transition-state theory on optB88-vdW//r2SCAN+rVV10 gives the reaction O-H* + HfCl4 → O-HfCl3* + HCl at a full inhibitor layer of pivalic acid (bound by tBuCOOH + OH* → C5H9O2* + H2O; 2.8 per nm²), less one molecule per cell, on amorphous SiO2 surface bearing 4.1 OH groups per nm² (1.45 nm² slab cell, gas phase at 10 Pa) (remark: not checked against measurements; one patch of a glass that a learned potential made; the slab has a lower form; with estimated vibrations) an Arrhenius activation energy for reaction from the adsorbed state (250 °C) of 0.57 eV, a log10 of the rate constant from the adsorbed state in s⁻¹ at 250 °C of 7.6, a base-10 logarithm of the reverse rate coefficient in s⁻¹ at 250 °C of 10.0, an Arrhenius-form activation energy for release of the gaseous product from the surface at 250 °C of 0.39 eV, a common logarithm of k_des in s⁻¹ for the volatile product at 250 °C of 11.9 and a log10 of the reactive sticking coefficient at 250 °C of 0.0.